compound; system; method; remark; result
amorphous InGaZnO4 of low density (4.75 g/cm³); O atom (of those within 4 Å) whose 1s level changes most at an O vacancy (charge 0); HSE06 on r2SCAN geometries; "such values missed their lab check; a learned potential made the glass; some sites aren't minima in HSE06; some sites include a lasting rearrangement of the glass"; size of the quadrupole coupling C_Q of ¹⁷O (mean over the 6 sites where it's bonded to 1 In, 1 Ga and 1 Zn) 5.41 MHz
amorphous oxide with a metal composition of In:Ga:Zn = 10:1:1; "hydroxyl's O at interstitial H (charge -1; with two electrons trapped on metals)"; HSE06 on r2SCAN geometries; "such values missed their lab check; a learned potential made the glass; most sites may ionize in a larger cell; some sites aren't minima in HSE06; most sites include a lasting rearrangement of the glass; most sites are probably less stable than at charge +1"; size of the quadrupole coupling C_Q of ¹⁷O (mean over the 7 sites where it's bonded to 3 In) 5.55 MHz